{"formula": "ordered ZnTe0.5Se0.5", "sg": "P-4m2, no. 115", "xc": "r²SCAN+rVV10", "theoretical density [g/cc]": 5.56, "signed distance to the hull of all other phases (positive above) [meV/atom]": 25, "crystal binding energy relative to isolated atoms [eV atom⁻¹]": 2.80}
{"formula": "LiN2P", "sg": "I-42d, no. 122", "xc": "DFT (r2SCAN)", "theoretical density [g/cc]": 2.95, "signed distance to the hull of all other phases (positive above) [meV/atom]": -212, "crystal binding energy relative to isolated atoms [eV atom⁻¹]": 4.60}
{"formula": "Ba2O5Sc2", "sg": "Ima2, no. 46", "xc": "DFT (r2SCAN)", "theoretical density [g/cc]": 5.03, "signed distance to the hull of all other phases (positive above) [meV/atom]": 33, "crystal binding energy relative to isolated atoms [eV atom⁻¹]": 6.33}
{"formula": "GaNd2Ni2", "sg": "Immm, no. 71", "xc": "DFT (r2SCAN)", "theoretical density [g/cc]": 8.05, "signed distance to the hull of all other phases (positive above) [meV/atom]": 1, "DOS(EF) [per eV per atom]": 0.70}
{"formula": "dihafnium selenide", "sg": "Pnnm, no. 58", "xc": "r²SCAN+rVV10", "theoretical density [g/cc]": 12.51, "signed distance to the hull of all other phases (positive above) [meV/atom]": 70, "crystal binding energy relative to isolated atoms [eV atom⁻¹]": 6.24, "DOS(EF) [per eV per atom]": 0.47}
{"formula": "Ge2Se3", "sg": "R-3m, no. 166", "xc": "optB86b-vdW", "theoretical density [g/cc]": 5.71, "signed distance to the hull of all other phases (positive above) [meV/atom]": 20, "DOS(EF) [per eV per atom]": 0.48}
{"formula": "Ba2In3Mg", "sg": "Cm, no. 8", "xc": "r²SCAN+rVV10", "theoretical density [g/cc]": 5.50, "signed distance to the hull of all other phases (positive above) [meV/atom]": 3, "crystal binding energy relative to isolated atoms [eV atom⁻¹]": 2.91, "DOS(EF) [per eV per atom]": 0.47}
{"formula": "Rh4Si3As", "sg": "Pm", "xc": "DFT (r2SCAN)", "theoretical density [g/cc]": 8.31, "signed distance to the hull of all other phases (positive above) [meV/atom]": 22, "crystal binding energy relative to isolated atoms [eV atom⁻¹]": 5.61, "DOS(EF) [per eV per atom]": 0.19}